First-principles data

| Formula | Symmetry | Case | Functional | Remark | Formation enthalpy [eV] |
|---|---|---|---|---|---|
| VB₃ (vanadium boride) | No. 166 | neutral B interstitial, 32-atom cell, V-rich | r2SCAN+rVV10 | doubtful: it includes the strain energy of another functional's geometry | 3.12 |
| NaAuGe (sodium gold germanide) | No. 44 | neutral Ge vacancy, 24-atom cell, from the pure elements | DFT (r2SCAN) | - | 1.34 |
| Ba₂Au₂SnAs (barium gold tin arsenide) | No. 187 | neutral Ba vacancy, 24-atom cell, from the pure elements | WC | doubtful: it includes the strain energy of another functional's geometry | 4.44 |
| Ba₂AgCu₃As₄ (barium silver copper arsenide) | No. 115 | neutral antisite As on the Cu sublattice (5-fold site), 30-atom cell, from the pure elements | DFT (PBEsol) | - | 0.86 |
| Ge₇Si₄C₃ | No. 160 | neutral Si vacancy (site 4 of 4), 42-atom cell, from the pure elements | DFT (r2SCAN) | - | 2.55 |
| Y-Au-Al compound Y₃Au₂Al | No. 123 | neutral antisite Al on the Au sublattice, 24-atom cell, from the pure elements | DFT (r2SCAN) | doubtful | 1.09 |
| Ta₅Nb₃C₈ (tantalum niobium carbide) | No. 123 | neutral C vacancy (site 4 of 4), 32-atom cell, from the pure elements | PET-OMat-S (machine-learned potential) | - | 0.40 |
| thallium tetrafluoroaluminate | No. 15 | neutral F vacancy (2-fold site), 24-atom cell, from the pure elements | DFT (r2SCAN) | - | 7.08 |
| BaPt2P | I41/amd | neutral Ba vacancy, 32-atom cell, from the pure elements | DFT (r2SCAN) | - | 4.58 |
| Pb₃CdSSe₃ | No. 1 | neutral antisite Cd on the Pb sublattice (site 1 of 3), 32-atom cell, from the pure elements | DFT-LDA | doubtful: it includes the strain energy of another functional's geometry | 0.47 |
| Mg-Sc-In compound MgSc₄In₃ | No. 51 | neutral Sc vacancy (site 1 of 2), 32-atom cell, from the pure elements | DFT (r2SCAN) | - | 1.58 |
| silver gallium telluride | No. 160 | neutral Te vacancy (next to 1 Ag and 3 Ga), 28-atom cell, from the pure elements | hybrid DFT (HSE06) | doubtful: it includes the strain energy of another functional's geometry | 3.24 |
| Ba2AgAuSb2 | P-6m2 | neutral Au vacancy, 24-atom cell, from the pure elements | OFR2 | doubtful: it includes the strain energy of another functional's geometry | 1.00 |
| In₂Al₃P₅ (indium aluminum phosphide) | No. 119 | neutral antisite In on the Al sublattice (site 2 of 2), 30-atom cell, from the pure elements | DFT (r2SCAN) | - | 0.71 |
| iron phosphate | No. 2 | neutral O vacancy (site 1 of 4), 36-atom cell, from the pure elements | DFT (PBEsol) | - | 4.07 |
| FePtCu | Imm2 | neutral Pt vacancy, 27-atom cell, from the pure elements | DFT (r2SCAN) | - | 2.26 |